Compound	Space group	Method	Result
Cd₃(SeO₃)₂Cl₂	C2/m	DFT (r2SCAN)	cell volume per atom 17.4 Å^3/atom
HgGaAlSe4	I-4	r2SCAN+rVV10	electron effective mass 0.19 m_0